Computed values

Calculations on interstitial Si in ZrO2 (Pca21) with r2SCAN with HSE06 band edges (remark: a lower state may be missing; a further charge may be stable) yield a highest stable charge state of 4 e and a lowest stable charge state q of 0.00 e.
With DFT (PBEsol), we obtain for Cu3Au-type HfRh3 (remark: not checked against measurements) a ballistic-limit conductance per cross-sectional area, current crossing the (001) plane of 1.05 ×10¹⁵ S/m², a ballistic-limit conductance per cross-sectional area, current crossing the (110) plane of 1.05 ×10¹⁵ S/m², a ballistic-limit conductance per cross-sectional area, current crossing the (111) plane of 1.07 ×10¹⁵ S/m² and an average Sharvin conductance per unit area over all plane orientations of 1.06 ×10¹⁵ S/m².